| Compound | Space group | Case | Method | Result |
|---|---|---|---|---|
| monoclinic Nb$_2$O$_5$ (niobium pentoxide) | C2/m | uniaxially strained by +0.8% along [100] | r2SCAN | longest center-to-vertex distance in the O coordination polyhedron 1.908 Å; strain averaged over the two transverse directions -0.030 % |
| M-yttrium tantalate | - | uniaxially strained by +3% along [100] | HSE06 | longest center-to-vertex distance in the O coordination polyhedron 1.919 Å; strain averaged over the two transverse directions -0.955 % |
| Sr2PbO4-type cadmium stannate | - | uniaxially strained by +2.25% along [001] | r2SCAN | longest center-to-vertex distance in the O coordination polyhedron 2.442 Å; strain averaged over the two transverse directions -0.691 % |
| orthorhombic BeCd$_2$O$_3$ | Imm2 | (001) biaxial strain, ε = -2.4% | HSE06 | longest center-to-vertex distance in the O coordination polyhedron 1.797 Å; (001) out-of-plane strain 2.970 % |
| orthorhombic RbO$_2$Cl | Cmcm | (001) biaxial strain, ε = +0.5% | r2SCAN | longest center-to-vertex distance in the O coordination polyhedron 1.573 Å; (001) out-of-plane strain -0.418 % |
| Rh2O3(II)-type gallium oxide | - | (100) biaxial strain, ε = +1% | r2SCAN | longest center-to-vertex distance in the O coordination polyhedron 2.098 Å; (100) out-of-plane strain -1.001 % |
| SO3 | P21/c | +2.25% biaxial strain in the (001) plane | r²SCAN+D3(BJ) | longest center-to-vertex distance in the O coordination polyhedron 1.633 Å; (001) out-of-plane strain -1.223 % |
| β-PbO | Pbcm | +0.5% biaxial strain in the (100) plane | r²SCAN+rVV10 | longest center-to-vertex distance in the O coordination polyhedron 2.474 Å; (100) out-of-plane strain -0.253 % |